Simulation summary

With LDA+U, we obtain for Ba₃HfTi₂O₉ (space group P3̄m1) (remark: doubtful) a hole eff. mass (directional harmonic avg.) of 1.158 m0.

When unstrained ZrO2 (phase not stated) is measured, the band gap is 5.7 eV (approximate). With DFT (PBEsol), we obtain for ZrO₂ (space group Pca2₁) ([001], [010] shear strain component = +2.4%) a calculated energy band gap of 3.83 eV.

With rVV10, we obtain for ZrNI (space group P4/nmm) a formation enthalpy of -1.56 eV per atom.

Calculations on GdSc₄ (space group I4/mmm) with DFT (PBEsol) (remark: not the ground state) yield a total magnetic moment per atom of 1.41 μB/atom.

Calculations on ordered ScBr₂I₀.₅Cl₀.₅ (space group Cm) with MACE-MPA-0+D3(BJ) (machine-learned potential) yield a min. optical phonon freq. at Γ (imag. as negative) of 51.20 1/cm.

Calculations on InScAu2Si2 (space group P-6m2) with RPA@r2SCAN yield a formation enthalpy of -0.35 eV per atom.

Calculations on VGa (space group Cmmm) with DFT (r2SCAN) yield a cell volume per atom of 13.7 Å³/atom.

With DFT (r2SCAN), we obtain for Zn3AsBr3 (space group Pm) an εs of 8.6.

Calculations on CuAlSnTe₄ (space group I4̄) with DD-RSH-CAM yield a calculated smallest valence-to-conduction band gap at the same k-point of 1.352 eV.

Calculations on TaRhPt₂ (space group P4/mmm) with DFT (r2SCAN) yield a cell volume per atom of 15.2 Å³/atom.

With hybrid DFT (HSE06), we obtain for Pb4CdTe5 (space group I4/m) a formation enthalpy of -0.45 eV per atom.

Calculations on RbAu₃Si (space group R3m) with PET-OMat-S (machine-learned potential) yield a cell volume per atom of 24.1 Å³/atom.

With OFR2, we obtain for Zr₂S (space group P6₃/mmc) (ε_[0001] = +0.75%, uniaxial) a cell volume per atom of 20.1 Å³/atom.

Calculations on HfNi₂Si₂ (space group I4/mmm) (ε_[001] = -1%, uniaxial) with DFT (PBEsol) yield a cell volume per atom of 13.2 Å³/atom.

Calculations on InCl2Br (space group Cm) with vdW-DF-cx yield a formation enthalpy of -1.29 eV per atom.

Calculations on LaCu2InO4 (space group P-3m1) (+1.5% biaxial strain in the (0001) plane) with SevenNet-0 (machine-learned potential) yield a strain energy per atom of 3.076 meV/atom and a mean biaxial stress (tension positive) of 1.962 GPa.

With BEEF-vdW, we obtain for YScN₂ (space group C2/m) a cell volume per atom of 13.3 Å³/atom.

With SOGGA, we obtain for LaScNi₂Ga₂ (space group P3̄m1) (keeping the LaScNi₂Sn₂ lattice) (remark: doubtful: a control may not isolate what it is meant to, or may not be quite as described) a mean density of states in a window of roughly ±0.2 eV centred on EF of 0.989 states/eV per atom.

Calculations on SrPbF₄ (space group R3̄m) with PET-MAD-S 1.6 (machine-learned potential) yield a K0 of 74 GPa.

With LDA (VWN), we obtain for CsRbKSb (space group F4̄3m) (remark: doubtful) a hole eff. mass (directional harmonic avg.) of 0.703 m0.

Calculations on Cs₅AuCl₄ (space group I4/mmm) (keeping the Cs₅AuBr₄ lattice) with DFT (r2SCAN) yield a min. optical phonon freq. at Γ (imag. as negative) of 16.07 1/cm, an ε∞ (isotropic average) of 2.428, a n_avg (long-wavelength limit, mean over directions) of 1.558 and a linear birefringence (e-ray index minus o-ray index) of -0.026.

Calculations on SbTlF₆ (space group R3̄) with hybrid DFT (HSE06) yield a cell volume per atom of 26.2 Å³/atom.

Calculations on Ti4PtPd (space group P4/mmm) with hybrid DFT (HSE06) yield a calculated energy band gap of 0.00 eV.

Calculations on TaMoRu3Pt3 (space group P-6m2) with rev-vdW-DF2 yield a mean density of states in a window of roughly ±0.2 eV centred on EF of 0.608 states/eV per atom.